Calculated properties

r2SCAN + T-matrix and Boltzmann transport predicts that oxygen at the carbon position in zinc-blende SiC (q = +2, defect density 1×10²⁰ cm⁻³, RTA at 300 K, without phonon-carrier scattering) (remark: this method missed its lab check on dopants that give free carriers; the defect's scattering is probably a little low; may not be converged in the phonon mesh) has a phonon frequency at 50% thermal conductivity accumulation of 3.3 THz and a phonon mean free path ℓ at which the normalised accumulated κ is 50% of 1000 nm.